Simulation summary

CuAu-I ordered InGaAs2 in P-4m2, Si on Ga's site next to a vacancy of As, In and Ga in alternate (001) planes (the real alloy is mostly random), charge 0, Cs symmetry by r²SCAN -> Si–As separation averaged over 3 neighbours of the defect's silicon atom (64-site supercell, single-k-point sampling) 2.471 Å, total magnetic moment (spin contribution) 0 Bohr magnetons